Computed values

compound, space group, system, method, remark, result
Cu, Fm3̄m, substitutional Fe dopant (FeCu), r²SCAN + defect scattering theory, -, "residual resistivity increase per at.% of defects, dilute limit 6.09 μΩ cm per at.%"
pair of neutral Ar and Tc atoms in vacuum, -, "lowest electronic state found, head-on collision, by centre-of-mass energy", scalar-relativistic MP2, not checked against measurements, classical turning point at 1 eV 2.349 Å; classical turning point at 3 eV 1.977 Å; classical turning point at 10 eV 1.621 Å; classical turning point at 30 eV 1.335 Å; classical turning point at 100 eV 1.038 Å; classical turning point at 300 eV 0.805 Å
native copper oxide modeled as Cu₂O(100) with 5.6 bridging OH nm⁻², -, "reaction Hf(NEtMe)4 → Hf(NEtMe)3* + NEtMe* (with further changes of bonds; Hf(NEtMe)4 = tetrakis(ethylmethylamido)hafnium), 1.43 nm² cell, gas at 10 Pa", transition-state theory on rev-vdW-DF2//r²SCAN+rVV10, "this method missed its lab check on sticking probabilities; a higher saddle may lie on the way; an unconfirmed saddle; from a constrained structure, not a true saddle; with estimated vibrations", log10(k/s⁻¹) from the adsorbed state at 250 °C 7.5
aqueous half-reaction [Ir(OH)4(H2O)2] + e⁻ ⇌ [Ir(OH)4(H2O)2]⁻, -, -, r²SCAN-D4/SMD//B3LYP-D4 with no outer waters and a literature proton hydration energy, the same calculation in ωB97M-V/SMD missed its lab check; the method's mean absolute error on like measurements is 0.26 V, standard-state reduction potential referenced to SHE -0.52 V